Computed values

diamond cubic Si in Fd-3m, S on Si's site next to Sn on Si's site, charge +1, spin 1/2, about C3v symmetry, nucleus: Si with 4 Si at 2.35 to 2.36 Å, 3.86 Å from the atom with the most spin, mean of 3 alike / r2SCAN on HSE06 geometries (remark: probably depends on the cell's size; the isotropic part lacks core polarization) / isotropic ²⁹Si hyperfine parameter A_iso: -7.81 MHz / anisotropic ²⁹Si hyperfine constant b (A∥ = a + 2b): -0.63 MHz
4H-carborundum, Nb_Si, 4H polytype, charge 0, spin 1/2, on the quasi-cubic site of Si, about C1 symmetry, nucleus: Si with 4 C at 1.86 to 1.90 Å, 3.22 Å from the atom with the most spin / PBEsol on HSE06 geometries (remark: not fully relaxed; the isotropic part lacks core polarization) / isotropic ²⁹Si hyperfine parameter A_iso: -36.1 MHz / anisotropic ²⁹Si hyperfine constant b (A∥ = a + 2b): -1.37 MHz
disilicon dinitride oxide (Si2N2O) in Cmc2_1, #36, O_N–Al_Si complex, charge +1, spin 1/2, about C1 symmetry, nucleus: Si with 1 O at 1.61 Å and 3 N at 1.70 to 1.78 Å, 1.78 Å from the atom with the most spin / PBEsol on HSE06 geometries (remark: the isotropic part lacks core polarization) / isotropic ²⁹Si hyperfine parameter A_iso: 14.6 MHz / anisotropic ²⁹Si hyperfine constant b (A∥ = a + 2b): 0.10 MHz
beta-trisilicon tetranitride in P6_3/m, #176, Rh_Si, charge -1, spin 1, about C1 symmetry, nucleus: Si with 4 N at 1.66 to 1.75 Å, 3.07 Å from the atom with the most spin / PBEsol on HSE06 geometries (remark: the isotropic part lacks core polarization) / isotropic ²⁹Si hyperfine parameter A_iso: -10.5 MHz / anisotropic ²⁹Si hyperfine constant b (A∥ = a + 2b): -0.74 MHz
hafnon (hafnium(IV) silicate), Va_O–F_O complex, charge -2, spin 1/2, about Cs symmetry, nucleus: Si with 4 O at 1.64 to 1.70 Å, 2.74 Å from the atom with the most spin / DD-PBE0 on HSE06 geometries (remark: the isotropic part lacks core polarization) / isotropic ²⁹Si hyperfine parameter A_iso: 7.04 MHz / anisotropic ²⁹Si hyperfine constant b (A∥ = a + 2b): 0.75 MHz
α-quartz silicon(IV) oxide, Mg_Si–Ga_Si complex, charge 0, spin 1/2, about C1 symmetry, nucleus: Si with 4 O at 1.56 to 1.64 Å, 3.96 Å from the atom with the most spin / DD-PBE0 on HSE06 geometries (remark: the isotropic part lacks core polarization) / isotropic ²⁹Si hyperfine parameter A_iso: -0.11 MHz / anisotropic ²⁹Si hyperfine constant b (A∥ = a + 2b): -0.25 MHz